Computed values

DFT (LDA) gives Li9PN2 (R-3m) (remark: doubtful: it includes the strain energy of another functional's geometry) a mixing enthalpy with respect to P6/mmm Li3N and P6/mmm Li3P of 60.70 meV/atom.